First-principles data

| Compound | Case | Functional | Remark | Increase in resistance-area product over the clean boundary [fΩ m²] | AR [fΩ m²] | Average probability of electron reflection [%] | Area-normalised Landauer conductance, G/A [×10¹⁵ S/m²] |
|---|---|---|---|---|---|---|---|
| Al-site W in the Σ5 (210)/[001] symmetric tilt GB of RuAl with the CsCl structure | number of solute atoms per unit GB area = 0.84 nm⁻² | r²SCAN + Landauer transport | this method missed its lab check on pure metals' clean boundaries; the solute hardly binds there; the solute's site lies off the boundary plane; may not be converged | 0.16 | 1.97 | 72.4 | 0.3683 |
| Ta on Si sites of the (131) twin boundary in the C54 polymorph of TiSi2 | solute density 2.74 per nm², axis labels chosen so that a < b < c | LAK + Landauer transport | the same calculation in r2SCAN missed its lab check on pure metals' clean boundaries; may not be converged | 0.75 | 2.66 | 62.5 | 0.2352 |
| Ag at the Σ3(110) twist GB in bcc Mo | substitutional at Mo site, 1.19 solute atoms/nm² | PBEsol + Landauer transport | the same calculation in r2SCAN missed its lab check on pure metals' clean boundaries; may not be converged | 0.078 | 0.819 | 49.5 | 0.6044 |
| Al at the Σ3 (111)[1-10] symmetric tilt grain boundary in bcc W | substituting for W, 5.75 solute atoms per nm² | LAK + Landauer transport | the same calculation in r2SCAN missed its lab check on pure metals' clean boundaries; the solute changed the boundary's structure; may not be converged | 1.39 | 3.06 | 69.3 | 0.2262 |
| Sn at the Σ9 (114)[1-10] symmetric tilt grain boundary in fcc Ir | substituting for Ir, 3.19 solute atoms per nm² | r²SCAN + Landauer transport | this method missed its lab check on pure metals' clean boundaries; a lower structure may exist; may not be converged | 0.060 | 0.610 | 55.6 | 0.9105 |
| H at the Σ9 (114)[1-10] symmetric tilt grain boundary in fcc Rh | interstitial, 0.82 solute atoms per nm² | LAK + Landauer transport | the same calculation in r2SCAN missed its lab check on pure metals' clean boundaries; may not be converged | 0.006 | 0.405 | 49.2 | 1.215 |
| Mg-doped Σ13 (510)[001] symmetric tilt GB in fcc Cu | substitutional at Cu site, 3.07 solute atoms/nm² | LAK + Landauer transport | the same calculation in r2SCAN missed its lab check on pure metals' clean boundaries; may not be converged | 0.014 | 0.130 | 12.8 | 0.9827 |
| B-containing (111) twin boundary of NiSi (structure type MnP, B in interstitial positions) | number of solute atoms per unit GB area = 0.88 nm⁻² | PBEsol + Landauer transport | the same calculation in r2SCAN missed its lab check on pure metals' clean boundaries; may not be converged | 0 | 1.47 | 47.8 | 0.3245 |
| S_Al at the Σ3 (112)[1-10] STGB in L1₂ Al3Sc | number of solute atoms per unit GB area = 0.61 nm⁻² | r²SCAN + Landauer transport | this method missed its lab check on pure metals' clean boundaries; may not be converged | 0.030 | 1.81 | 50.5 | 0.2784 |
| hcp Ru (11-22)[1-100] symmetrical tilt grain boundary containing Sn | substitutional at Ru site, 1.06 solute atoms/nm² | LAK + Landauer transport | the same calculation in r2SCAN missed its lab check on pure metals' clean boundaries; may not be converged | 0.108 | 0.502 | 45.8 | 0.9132 |
| S substituting for Cu at the (112)[1-10] symmetric tilt grain boundary in θ-CuAl2 | 1.21 solute atoms per nm² | PBEsol + Landauer transport | the same calculation in r2SCAN missed its lab check on pure metals' clean boundaries; may include another fault beside the boundary; a lower structure may exist; may not be converged | 0.205 | 0.721 | 42.6 | 0.5904 |
| NiAl (CsCl structure) Σ3 (111)[1-10] STGB containing Zn substituted for Ni | number of solute atoms per unit GB area = 3.52 nm⁻² | LAK + Landauer transport | the same calculation in r2SCAN missed its lab check on pure metals' clean boundaries; may not be converged | 0.105 | 0.823 | 47.1 | 0.5717 |
| B substituting for Si at the Σ9 (221)[1-10] symmetric tilt grain boundary in fluorite CoSi2 | 0.79 solute atoms per nm² | LAK + Landauer transport | the same calculation in r2SCAN missed its lab check on pure metals' clean boundaries; may not be converged | -0.030 | 2.02 | 62.0 | 0.3064 |
| Zn at the Σ11 [1-10] symmetric tilt grain boundary with (113) boundary plane in fcc Al | substitutional at Al site, 7.56 solute atoms/nm² | PBEsol + Landauer transport | the same calculation in r2SCAN missed its lab check on pure metals' clean boundaries; may not be converged | 0.063 | 0.353 | 34.9 | 0.9878 |